1. MFM capacitor at 0 V (ferroelectric: Pca21 Hf₀.₅Zr₀.₅O₂ (111), both electrodes: Rh (111)), 6 cation planes thick, ordered alloy, fcc Rh strained to fit the film, abrupt single-domain model, polarization counted from cubic fluorite, with 1/2 F added for each outermost cation at its top interface, polarized toward the top interface: RPBE on r2SCAN+rVV10 geometries (remark: the same calculation in HSE06 missed its lab check; rough, as the potential in the film isn't linear; the film became distorted at an interface) electron barrier (interface that the polarization points away from) 2.02 eV, electron barrier (interface that the polarization points toward) 2.26 eV, hole barrier (interface that the polarization points away from) 2.20 eV, hole barrier (interface that the polarization points toward) 1.96 eV